Simulation summary

According to r2SCAN, LaZr$_{7}$Si$_{8}$ [Cm, no. 8] has a mean distance d$_{avg}$ of the 7 nearest atoms from the La site of 2.925 angstrom.
According to r2SCAN+D3(BJ), La$_{6}$SiC$_{2}$I$_{6}$ [C2/m, no. 12] has a mean distance d$_{avg}$ of the 7 nearest atoms from the La site of 3.157 angstrom.